When CH3F [P21/c] (2 GPa) is calculated with DFT (LDA) (remark: doubtful: the cells may differ in a second way, such as a distortion that only some of them made, so their differences needn't come from the stated change), the CBM effective mass is 1.02 m₀.
When La1 Nb1 O4 [I41/amd] is calculated with WC, the CBM effective mass is 1.08 m₀.
We ran DFT-PBEsol on SrCaSn2O6 [P4/mmm] and found that its CBM effective mass is 0.21 m₀.
When PbCdSe2 [Pmc21] is calculated with MN15-L, the CBM effective mass is 0.46 m₀.
We ran SCAN on I6 Pb5 S2 [C2/m] and found that its CBM effective mass is 0.45 m₀.
When alpha-AgGaO2 [R-3m] (+1.6% [0001] uniaxial strain, lateral dimensions fixed) is calculated with DFT-r2SCAN, the CBM effective mass is 0.33 m₀.
When NaInS2 [I-42d] is calculated with DFT-HSE06, the CBM effective mass is 0.30 m₀.
We ran DFT-r2SCAN on ordered AlP0.2As0.8 [Imm2] (remark: doubtful) and found that its CBM effective mass is 0.32 m₀.
When F1 O1 P1 [P21] is calculated with HSE06+D3(BJ) (remark: doubtful), the CBM effective mass is 1.40 m₀.
When C12H14Cl4N4O2Pt [P-1] (1.5 GPa) is calculated with GLLB-SC, the CBM effective mass is 3.27 m₀.
We ran DFT-r2SCAN on Bi1 Fe1 O6 Y2 [R3] (remark: not the ground state; doubtful: two programs disagree under PBEsol) and found that its CBM effective mass is 3.52 m₀.
When As1 Ba4 I1 Te2 [I4/mmm] (at the lattice parameters of Ba4SbTe2I) is calculated with DFT-PBEsol, the CBM effective mass is 0.33 m₀.
When In2 S3 [Cc] (-1.5% strain applied along the [010] axis) is calculated with DFT-r2SCAN, the CBM effective mass is 0.24 m₀.
We ran optB88-vdW on YAgSSe [P21] and found that its CBM effective mass is 0.39 m₀.
When C4H6 [C2/m] (under biaxial strain of -2.25% in the (001) plane, other dimensions fixed) is calculated with DFT (LDA), the CBM effective mass is 0.85 m₀.
When hexagonal diamond Si [P63/mmc] (+1.5% shear strain between [11-20] and [0001]) is calculated with DFT (LDA) (remark: doubtful: the gap is so narrow that the bands may be inverted), the CBM effective mass is 0.27 m₀. Measurements on unstrained Si (phase not stated) find an electron mass of 0.19 m_e (light electrons (smaller of two masses)).